DFT results

## a 6-layer stack of WS2 in AbA BcB CaC BcB AbA BcB stacking, sites lettered from the bottom, anions in capitals
r2SCAN+rVV10 results
remark: not checked against measurements
V_2 − V_1 (mean electrostatic potential at each layer's atoms, layers numbered from the bottom): -46.4 mV
2D electron density gained by layer 2 from layer 1 beneath it: 1.64 ×10¹² cm⁻²
V_3 − V_2 (mean electrostatic potential at each layer's atoms, layers numbered from the bottom): -54.2 mV
2D electron density gained by layer 3 from layer 2 beneath it: 1.71 ×10¹² cm⁻²
V_4 − V_3 (mean electrostatic potential at each layer's atoms, layers numbered from the bottom): 54.7 mV
2D electron density gained by layer 4 from layer 3 beneath it: -1.71 ×10¹² cm⁻²